Simulation summary

Calculations on the reaction O-H* + CrCp2 → O-Cr(C5H5)* + CpH (first ligand exchange) on alpha-cristobalite SiO2 (101) surface, single silanol coverage 4.9 /nm² (1.63 nm² cell) with RPBE//r²SCAN+rVV10 (remark: r2SCAN+rVV10 missed its lab check on barriers; a spin crossing wasn't calculated) yield an E_a from the adsorbed state of 1.19 eV, a TS energy vs. separated reactants of 1.41 eV and a reverse activation energy from the adsorbed products of 0.70 eV.